Simulation summary

Q: What does Stillinger-Weber (force field) give for HgZn3Se4 (P3m1)?
A: The lowest optical phonon frequency at Γ (imaginary shown as negative) is 39.03 cm^-1.

Task: estimate the SevenNet-0 (machine-learned potential) result for CuCaSi (P-62m).
Answer: lowest optical phonon frequency at Γ (imaginary shown as negative) 82.54 cm^-1